Q: What does r2SCAN give for an O vacancy with added H near the interface of SiO₂ on the polar faces of GaN (1.2 Å into amorphous SiO₂ from interface 1 (Ga face, (0001), of GaN)) (remark: one site in one model; includes a wider rearrangement of the stack; not checked against measurements)?
A: The H binding energy (positive if bound) relative to interstitial H 3.9 Å into amorphous SiO₂, Fermi level at mid-gap of GaN is -0.67 eV and the E_B for H relative to H_i 3.9 Å into a-SiO₂ (E_F at GaN CBM, E_B > 0 bound) is 0.50 eV.